DFT results

Co₂CuMgN [P4/mmm], 2 + 2 superlattice; rSCAN (remark: doubtful: it includes the strain energy of another functional's geometry); heat of formation: 0.2 eV atom⁻¹
BiSbSeTe₂, 2D form; LDA (remark: doubtful: it includes the strain energy of another functional's geometry); heat of formation: -0.1 eV atom⁻¹
Mo₂Hf₂CN₃ [P3m1]; GGA-PBE; heat of formation: -0.6 eV atom⁻¹
GeSb₂Te₄ (GST124), 2D form; MACE-MPA-0 (machine-learned potential) (remark: doubtful: it includes the strain energy of another functional's geometry); heat of formation: -0.1 eV atom⁻¹
VHfO₄ [Cmmm], 1 + 1 superlattice; r²SCAN; heat of formation: -3.2 eV atom⁻¹
PbSnSeS [P4/mmm]; r²SCAN; heat of formation: -0.5 eV atom⁻¹
Al2GaP2As [Imm2]; MS2; heat of formation: -0.6 eV atom⁻¹
ScTaO4 [Cmmm]; r²SCAN; heat of formation: -3.4 eV atom⁻¹
HgPbMg2Se4 [P3m1], 1 + 1 superlattice; r²SCAN; heat of formation: -0.9 eV atom⁻¹
BiAg₂Li₄Sb [P-4m2], 3 + 3 superlattice; r²SCAN; heat of formation: -0.5 eV atom⁻¹
HfSTe, 2D form; SevenNet-l3i5 (machine-learned potential) (remark: doubtful: it includes the strain energy of another functional's geometry); heat of formation: -1.2 eV atom⁻¹
ordered CsI₀.₅Br₀.₅ [Pmma], 4 + 4 superlattice; PET-OMat-S (machine-learned potential); heat of formation: -1.8 eV atom⁻¹
RhNiPt₃CoFe₂ [Pmm2], 1 + 1 superlattice; SevenNet-0 (machine-learned potential); heat of formation: -0.1 eV atom⁻¹
NbTaCN [Pmm2], 2 + 2 superlattice; r²SCAN; heat of formation: -0.8 eV atom⁻¹
hexagonal Na3Bi [P63/mmc]; r2SCAN+D3(BJ) (remark: doubtful: it includes the strain energy of another functional's geometry); heat of formation: -0.5 eV atom⁻¹ [expt.: formation enthalpy = -190.5 kJ/mol]
BiSnSbTe₄, 2D form; LDA; heat of formation: -0.2 eV atom⁻¹
Si₆GeCSn₄ [Pm], 1 + 1 superlattice; LAK (remark: doubtful: it includes the strain energy of another functional's geometry); heat of formation: 0.4 eV atom⁻¹
MoTe₂ (molybdenum ditelluride), 2D form; PET-OMat-S (machine-learned potential) (remark: doubtful: it includes the strain energy of another functional's geometry); heat of formation: -0.3 eV atom⁻¹
PtNiSi [F-43m]; WC; heat of formation: -0.6 eV atom⁻¹
NiPdCoFe [Pmmm]; MACE-MPA-0 (machine-learned potential); heat of formation: 0.0 eV atom⁻¹
IrNi [Pmmn], 2 + 2 superlattice; PET-OMat-S (machine-learned potential); heat of formation: 0.0 eV atom⁻¹
ordered RhSi₀.₅Ge₀.₅ [Pmc2₁], 3 + 3 superlattice; SevenNet-0 (machine-learned potential); heat of formation: -0.7 eV atom⁻¹
MoNbS₄ [P-6m2]; optB88-vdW (remark: doubtful: it includes the strain energy of another functional's geometry); heat of formation: -1.2 eV atom⁻¹
ordered Sc₀.₅In₀.₅N [P3m1], 1 + 1 superlattice; GGA-PBE (remark: doubtful: it includes the strain energy of another functional's geometry); heat of formation: -0.8 eV atom⁻¹
Al₂YSiGe [P3m1], 1 + 1 superlattice; GGA-PBE; heat of formation: -0.4 eV atom⁻¹
H₂CaCdO₂Cl₂ [P3m1], 2 + 2 superlattice; r²SCAN; heat of formation: -1.8 eV atom⁻¹
WTaSe₂S₂ [P-6m2], 2 + 2 superlattice; LDA (remark: doubtful: it includes the strain energy of another functional's geometry); heat of formation: -0.9 eV atom⁻¹
TiCrN2 [P4/mmm], 1 + 1 superlattice; GGA-PBEsol; heat of formation: -1.2 eV atom⁻¹
ordered Mg₀.₂₅Cd₀.₂₅Zn₀.₅O [P4/mmm], 2 + 2 superlattice; PW91; heat of formation: -1.6 eV atom⁻¹
GaAlNP [Pm], 3 + 3 superlattice; GGA-PBE; heat of formation: -0.4 eV atom⁻¹
La2Pt4AlGeSi2 [P21/m], 2 + 2 superlattice; GGA-PBE; heat of formation: -1.1 eV atom⁻¹
ReWNb [Cmmm], 1 + 1 superlattice; MACE-MPA-0 (machine-learned potential); heat of formation: -0.1 eV atom⁻¹